formula & symmetry & method & direct optical absorption onset E$_{onset}$ at 1 μm⁻¹ [eV] & calculated optical absorption onset relative to E$_{g}$ [eV] & direct optical absorption onset E$_{onset}$ at 10 μm⁻¹ [eV] & coefficient of direct absorption for 589 nm light [per μm] & limiting efficiency of a 0.5-micrometre-thick solar cell based on the direct absorption spectrum [%] \\
\hline
Cs5TaO4Cl2 & Amm2 & r2SCAN+rVV10 shifted to the HSE06 gap & 6.01 & 0.67 & 6.71 & 0.00 & 0.0 \\